formula & system & theory & remark & ground-state spin multiplicity \\
\hline
gaseous RhCl3 & - & ωB97M-V//ωB97X-D3(BJ) & a ground state's spin is unsure & 1 \\
gaseous Al(EtCp) & name: (ethylcyclopentadienyl)aluminium & ωB97M-V//ωB97X-D3(BJ) & - & 1 \\
gaseous OsO2Cl⁻ & anion of: chlorodioxoosmium & ωB97M-V//ωB97X-D3(BJ) & - & 1 \\
gaseous Bi(NMe2)⁻ & anion of: (dimethylamido)bismuth & ωB97M-V//ωB97X-D3(BJ) & - & 2 \\